Simulation summary

formula, system, method, remark, C-H distance in the transition state (breaking bond) [Å], magnitude of the transition state's imaginary frequency (rigid slab) [cm-1], net Bader charge on the adsorbate in the transition state [e], zero-point correction to the forward barrier [eV]
CHCHCH* → CHCHC* + H* on Rh(211), -, rev-vdW-DF2, -, 1.43, 492, -0.45, -0.15
CH3C(O)CH2O* → CH2C(O)CH2O* + H* on Cu(111), -, rev-vdW-DF2, -, 1.79, 703, -1.08, -0.19
the reaction CH3CH2OH* → CH2CH2OH* + H* on Ru(0001) precovered with 1.9 (EtCp) per nm², 1.59 nm² cell, rev-vdW-DF2, -, 1.49, 999, -0.20, -0.14
Mo(C2H5)F4* → Mo(C2H4)F4* + H* on Mo(110), -, rev-vdW-DF2, -, 1.50, 984, -1.82, -0.16
reaction Ir(Me-amd)* → Ir(CH3NC(CH3)NCH2)* + H* on Ir(111), "Me-amd: N,N'-dimethylacetamidinate", rev-vdW-DF2, -, 1.43, 701, -0.04, -0.12
the reaction Me-amd* → CH3NC(CH3)NCH2* + H* on Al/Rh-terminated RhAl(110), "Me-amd: N,N'-dimethylacetamidinate", rev-vdW-DF2, -, 1.54, 851, -0.91, -0.14
"cleavage of hydrogen from surface-bound CH2CH, with C2H2 and H both staying adsorbed, on NbSi2(10-12) terminated by silicon", -, rev-vdW-DF2, "the barrier may be far too high, as the path may not begin at the reactant's lowest pose", 1.47, 727, -1.68, -0.14
reaction cyclo[CCHCHCHCHCH]* → cyclo[CCCHCHCHCH]* + H* on Si-terminated hexagonal MoSi2(10-11), -, rev-vdW-DF2, -, 1.46, 858, -1.07, -0.18